GGA-PBEsol gives neutral Si on the Ge site (SiGe) (site 1 of 2) in CGeSi2 in P3m1, no. 156 (supercell size: 32 atoms) an average displacement of first-nearest-neighbor atoms away from the defect site of -0.036 Å and a maximum host-atom displacement of 0.073 Å. rSCAN gives a neutral N vacancy (VN) in ZrN (zirconium(III) nitride) in P6_3/mmc, no. 194 (biaxial ε_∥ = +1.5% on (0001), 36 atoms/cell) a N(E) within ~0.4 eV of E_F of 0.265 states/eV per atom.